DFT-PBEsol run on rock-salt AgCl (Fm3̄m), Li_{Ag} center, 1/16 substitution finished: substitution energy = -2.79 eV
MACE-MPA-0+D3(BJ) (machine-learned potential) run on Ga4TeSe3 (P3m1), S substituting for Se (site 2 of 3), 1 in 12 finished: substitution energy = -0.16 eV
DFT-PBEsol run on B4N3P (Cm), Si substituting for N (site 2 of 3), 1 in 15 finished: substitution energy = 7.03 eV
DFT-PBE run on ZnMg₅O₆ (C2/m), N_{O} center (next to 5 Mg and 1 Zn), 1/12 substitution finished: substitution energy = 5.53 eV
DFT-PBEsol run on full-Heusler FeCo₂Si, vanadium replacing iron, 1/8 substitution finished: substitution energy = -0.11 eV
PET-OMat-S (machine-learned potential) run on ordered W₀.₅Mo₀.₅Se₂ (P6̄m2), Bi_{W} center, doped at 1 in 4, biaxially strained by +2.4% in the (0001) plane (remark: doubtful: it includes the strain energy of another functional's geometry) finished: substitution energy = 4.62 eV
r2SCAN+D3(BJ) run on ilmenite-type NbLiO₃, N_{O} center, 1/24 substitution (remark: doubtful: it includes the strain energy of another functional's geometry) finished: substitution energy = 5.37 eV
DFT-PBE run on Pt₂Si₃C₃Sn₂ (P3m1), N_{C} center (next to 1 Si), 1/12 substitution (remark: doubtful: it includes the strain energy of another functional's geometry) finished: substitution energy = -2.47 eV
PET-OMat-S (machine-learned potential) run on FeB-type TiSi (Pnma), Ni substituting for Ti, 1 in 16 finished: substitution energy = 2.08 eV
DFT-PBE run on NiPt₃Si₄ (Pm), Ge_{Si} center (next to 2 Ni and 4 Pt), 1/16 substitution (remark: doubtful: it includes the strain energy of another functional's geometry) finished: substitution energy = 0.56 eV
DFT-PBE run on MoReO₆ (P4mm), vanadium replacing molybdenum, 1/4 substitution (remark: doubtful) finished: substitution energy = -0.39 eV
SevenNet-l3i5+D3(BJ) (machine-learned potential) run on MoWS₂Se₂ (P3m1), Nb_{W} center, 1/4 substitution finished: substitution energy = -0.50 eV